DFT results

At the r2SCAN level, a Ga atom (neighbours O at 1.84, 1.90, 1.94, 1.96 and 2.03 Å; nearest metal Ga at 2.92 Å; 2.51 Å from the defect) at interstitial H (charge +1; as a hydroxyl; nearest metals Ga at 2.5 Å, Ga at 2.5 Å, Ga at 2.7 Å, Ga at 2.7 Å and Ga at 2.8 Å) in amorphous oxide with a metal composition of In:Ga:Zn = 1:4:1 (remark: such values missed their lab check; a learned potential made the glass) shows a NQCC C_Q for Ga-71 of 16.4 MHz and an asymmetry parameter η of the electric field gradient tensor of 0.09.
According to r2SCAN, a Ga atom (bonded to 4 O; 3.72 Å from the defect) at an O vacancy (charge +2; the missing O was bonded to 3 In and 1 Zn; nearest metals In at 2.4 Å, In at 2.4 Å, In at 2.5 Å, Zn at 2.5 Å and Zn at 3.2 Å) in amorphous oxide with a metal composition of In:Ga:Zn = 4:1:1 (remark: such values missed their lab check; a learned potential made the glass) has a NQCC C_Q for Ga-71 of -19.4 MHz and an asymmetry parameter η of the electric field gradient tensor of 0.76.
At the r2SCAN with semicore states level, a Ga atom (bonded to 5 O at 1.81 to 2.13 Å) in amorphous oxide with a metal composition of In:Ga:Zn = 2:1:2 (defect-free, quenched sample 2) (remark: such values missed their lab check; a learned potential made the glass) shows a NQCC C_Q for Ga-71 of 25.8 MHz.
According to LAK on r2SCAN geometries, a Ga atom (bonded to 4 O at 1.81 to 1.85 Å) in amorphous In-Ga-Zn oxide (In:Ga:Zn = 5:1:3) (defect-free, quenched sample 1) (remark: such values missed their lab check; a learned potential made the glass) has a NQCC C_Q for Ga-71 of -12.9 MHz.
At the r2SCAN level, a Ga atom (bonded to 5 O; 3.77 Å from the defect) at interstitial H (charge -1; as a hydroxyl; nearest metals Ga at 2.0 Å, Ga at 2.5 Å, Ga at 2.5 Å, Ga at 3.1 Å and Ga at 3.7 Å) in Ga$_{2}$O$_{3}$ in the amorphous phase (remark: such values missed their lab check; a learned potential made the glass; metals trap two of the electrons, and in HSE06 such forms are almost never as stable as charge +1; the sign means little, as η is near 1) shows a NQCC C_Q for Ga-71 of -17.8 MHz and an asymmetry parameter η of the electric field gradient tensor of 0.92.
According to r2SCAN, a Ga atom (bonded to 5 O; 3.99 Å from the defect) at an O vacancy holding one H (charge +1; as H on metal; the missing O was bonded to 3 Ga; nearest metals Ga at 2.0 Å, Ga at 2.2 Å, Ga at 2.7 Å, Ga at 3.0 Å and Ga at 3.3 Å) in amorphous oxide of In and Ga in the atomic ratio 1:5 (remark: such values missed their lab check; a learned potential made the glass; includes a lasting rearrangement of the glass) has a NQCC C_Q for Ga-71 of 26.5 MHz and an asymmetry parameter η of the electric field gradient tensor of 0.73.
According to r2SCAN, a Ga atom (bonded to 5 O; 3.66 Å from the defect) at interstitial H (charge +1; as a hydroxyl; nearest metals Zn at 2.2 Å, In at 2.6 Å, Ga at 2.7 Å, In at 2.8 Å and Ga at 2.9 Å) in InGaZnO$_{4}$ in the amorphous phase (remark: such values missed their lab check; a learned potential made the glass) has a NQCC C_Q for Ga-71 of 18.5 MHz and an asymmetry parameter η of the electric field gradient tensor of 0.09.
According to HSE06 on r2SCAN geometries, a Ga atom (bonded to 4 O; 3.11 Å from the defect) at an O vacancy (charge +2; the missing O was bonded to 4 Zn; nearest metals Zn at 1.9 Å, Zn at 2.4 Å, Zn at 2.7 Å, Zn at 2.8 Å and Ga at 3.1 Å) in amorphous oxide of Ga and Zn in the atomic ratio 1:5 (remark: such values missed their lab check; a learned potential made the glass; includes a lasting rearrangement of the glass) has a NQCC C_Q for Ga-71 of -18.1 MHz.